{"compound": "hydroxylated wurtzite ZnO(0001), with 5.6 bridging OH per nm²", "system": "surface O atom (bonded to Zn, and to Ti of the adsorbate; 0.6 Å above the adsorbate-free surface's top heavy atom) beside the adsorbed product of the step O-H* + Ti(OiPr)4 → O-Ti(OiPr)3* + iPrOH, coverage 0.92 per nm²", "method": "r²SCAN on r²SCAN+rVV10 geometries", "remark": "the slab has an unscreened polarization field; the product may have lower forms", "atoms-in-molecules (AIM) charge on O in the ground state [e]": -1.11, "final-state Bader charge of O, including the core-hole charge [e]": -0.69}
{"compound": "monoclinic HfO₂", "system": "defect pair of Lu at the Hf position and a Cu interstitial, charge state -2", "method": "r2SCAN meta-GGA", "2-atom average of the O net atomic charge (Bader) at 1.7 Å from the defect center [e]": -1.30, "Q_O (Bader, single atom at r = 2.4 Å from the defect centre) [e]": -1.31, "Q_O (Bader, single atom at r = 2.6 Å from the defect centre) [e]": -1.37, "Q_O (Bader, single atom at r = 2.9 Å from the defect centre) [e]": -1.37, "Q_O (Bader, single atom at r = 3.0 Å from the defect centre) [e]": -1.37, "Q_Hf (Bader, single atom at r = 3.1 Å from the defect centre) [e]": 2.47}